Simulation summary

tetragonal Ta2NiPt in #99
functional: r²SCAN
absorption cross section per particle volume (C_abs/V) for a small sphere immersed in water, 400 to 700 nm: 9.5 μm²/μm³
absorption cross section per particle volume (C_abs/V) for a small sphere immersed in water, 700 to 1350 nm: 4.4 μm²/μm³